First-principles data

## NaNd2OsO6 in P21/c, (010) surface, ending in O over O, from the bulk band edges
DFT-HSE06 results
remark: 4f levels left out
electron affinity χ: 3.24 eV

## potassium hexafluoroaurate in R-3m, no. 166, (01-12) facet, F-terminated, with 2 F beneath, from the bulk band edges
DFT-r2SCAN results
electron affinity χ: 6.72 eV

## SrB2S4 in R-3, (01-12) surface, ending in S over SrB, from the bulk band edges
DFT-r2SCAN results
electron affinity χ: 3.46 eV

## Ba3GeO5 in I4/mcm, no. 140, (112) facet, terminated by a half layer of Ba, with O beneath, from the bulk band edges
DFT-r2SCAN results
electron affinity χ: -1.13 eV

## Dy3InS6 in Pnnm, no. 58, (100) facet, S-terminated, with a half layer of Dy, DyS and 2 S beneath, from the bulk band edges
DFT-HSE06 results
remark: 4f levels left out
electron affinity χ: 4.40 eV

## germanium disulfide in P42/nmc, no. 137, (001) facet, S-terminated, with Ge beneath, from the bulk band edges
DFT-HSE06 results
electron affinity χ: 4.15 eV

## Ag3VSe2S2 in Cmm2, no. 35, (010) facet, terminated by a half layer of Ag, with S beneath, from the bulk band edges
r²SCAN+rVV10 results
electron affinity χ: 5.58 eV

## Cd2Si2As3P in C2, no. 5, (110) facet, terminated by a half layer of As, with Cd beneath, from the bulk band edges
DFT-r2SCAN results
electron affinity χ: 3.32 eV

## C32H28CaO14PbS4 in C2/m, (010) surface, ending in 2 O (out of C2O2) over S (out of C2S), 2 H, 2 C (out of C2S), 2 C, 2 H, 2 C (out of C2O2) and 2 C, from the bulk band edges
r²SCAN+rVV10 results
electron affinity χ: 4.79 eV

## grossite (calcium dialuminate), (001) facet, terminated by 2 O, with O beneath, from the bulk band edges
DFT-r2SCAN results
electron affinity χ: 3.23 eV

## Mg4MnTe4Se in I-4, no. 82, (210) facet, Mg-terminated, with Mg2MnTe4Se beneath, from the bulk band edges
DFT-HSE06 results
electron affinity χ: 3.10 eV

## hafnium disulfide in P63/mmc, no. 194, (0001) facet, S-terminated, with Hf beneath, from the bulk band edges
r²SCAN+rVV10 results
electron affinity χ: 5.30 eV